1. Ag3CuTi8 (space group P4/mmm, tetragonal): r2SCAN C_abs/V of a small sphere in water (400–700 nm) 14 μm²/μm³, C_abs/V of a small sphere in water (700–1350 nm) 3.9 μm²/μm³
2. Al5Ag5LaBa (space group Pmmm, orthorhombic): r2SCAN C_abs/V of a small sphere in water (400–700 nm) 17 μm²/μm³, C_abs/V of a small sphere in water (700–1350 nm) 6.0 μm²/μm³
3. Ga3Zn3Ti2 (space group Pmmm, orthorhombic): r2SCAN C_abs/V of a small sphere in water (400–700 nm) 12 μm²/μm³, C_abs/V of a small sphere in water (700–1350 nm) 5.7 μm²/μm³
4. Sn4TaTi (space group I4/mcm, tetragonal): r2SCAN C_abs/V of a small sphere in water (400–700 nm) 13 μm²/μm³, C_abs/V of a small sphere in water (700–1350 nm) 5.4 μm²/μm³
5. AuPd4As (space group C2/m, monoclinic): r2SCAN C_abs/V of a small sphere in water (400–700 nm) 18 μm²/μm³, C_abs/V of a small sphere in water (700–1350 nm) 4.3 μm²/μm³
6. PdLuAs (space group P-62m, hexagonal): r2SCAN C_abs/V of a small sphere in water (400–700 nm) 11 μm²/μm³, C_abs/V of a small sphere in water (700–1350 nm) 3.0 μm²/μm³
7. Mg8Pt2Ga (space group C2/m): r2SCAN C_abs/V of a small sphere in water (400–700 nm) 16 μm²/μm³, C_abs/V of a small sphere in water (700–1350 nm) 3.6 μm²/μm³
8. Pd2CuAu3In3 (space group P-62m): r2SCAN C_abs/V of a small sphere in water (400–700 nm) 23 μm²/μm³, C_abs/V of a small sphere in water (700–1350 nm) 2.2 μm²/μm³
9. Y2Ru2Zn15 (space group R-3m): r2SCAN C_abs/V of a small sphere in water (400–700 nm) 16 μm²/μm³, C_abs/V of a small sphere in water (700–1350 nm) 3.7 μm²/μm³
10. Zn3Rh2Sr (space group Cmcm, orthorhombic): r2SCAN C_abs/V of a small sphere in water (400–700 nm) 24 μm²/μm³, C_abs/V of a small sphere in water (700–1350 nm) 5.6 μm²/μm³
11. MgZn2Ga5 (space group Immm): r2SCAN C_abs/V of a small sphere in water (400–700 nm) 5.6 μm²/μm³, C_abs/V of a small sphere in water (700–1350 nm) 1.6 μm²/μm³
12. AuAg5 (space group P4/mmm, tetragonal): r2SCAN C_abs/V of a small sphere in water (400–700 nm) 52 μm²/μm³, C_abs/V of a small sphere in water (700–1350 nm) 0.48 μm²/μm³
13. Ru2WV5 (space group I4/mmm, tetragonal): r2SCAN C_abs/V of a small sphere in water (400–700 nm) 8.2 μm²/μm³, C_abs/V of a small sphere in water (700–1350 nm) 3.9 μm²/μm³
14. wurtzite mercury sulfide: r2SCAN+rVV10 C_abs/V of a small sphere in water (400–700 nm) 6.7 μm²/μm³, C_abs/V of a small sphere in water (700–1350 nm) 2.9 μm²/μm³
15. Hf2Sc3N4 (space group C2/m, monoclinic): r2SCAN C_abs/V of a small sphere in water (400–700 nm) 26 μm²/μm³, C_abs/V of a small sphere in water (700–1350 nm) 7.9 μm²/μm³
16. La8GeSb3Te4 (space group R-3m): r2SCAN+rVV10 C_abs/V of a small sphere in water (400–700 nm) 11 μm²/μm³, C_abs/V of a small sphere in water (700–1350 nm) 9.6 μm²/μm³